Calculated properties

orthorhombic ErIrB₄(041) slab (space group Pbam, no. 55) | r2SCAN | γ_surf 1.9 J m-2
hexagonal TaWCo₆(30-31) slab (space group P-6m2, no. 187), treated as non-magnetic | PBEsol | γ_surf 3.5 J m-2
BiMg9In15Sn7N32 (space group Cm), (310) surface | r2SCAN | γ_surf 1.5 J m-2
orthorhombic Sc₃P(011) slab (space group Pnma, no. 62) | r2SCAN | γ_surf 1.4 J m-2
orthorhombic Zr₃P(001) slab (space group Pnma, no. 62) | r2SCAN | γ_surf 1.9 J m-2
hexagonal Hf₆NiAlSb(11-20) slab (space group P-62c, no. 190), treated as non-magnetic | r2SCAN | γ_surf 1.9 J m-2
PbHg4Zn4Sn3O16 (space group P2), (101) surface | r2SCAN | γ_surf 1.0 J m-2
Y3CoNi2Al3 (space group P-62m), (10-10) surface, no spin | PBEsol | γ_surf 1.6 J m-2
ZnGa6GeP8 (space group P-42m), (102) surface | r2SCAN | γ_surf 0.9 J m-2
tetragonal Ru₄Be₃Si(103) slab (space group P4/mmm, no. 123) | r2SCAN | γ_surf 2.7 J m-2
monoclinic Tl₂Hg₄Zn₃Sn₃O₁₆(001) slab (space group P2, no. 3) | r2SCAN | γ_surf 0.7 J m-2
tetragonal Er₂OsIr(102) slab (space group P4/mmm, no. 123) | r2SCAN | γ_surf 1.8 J m-2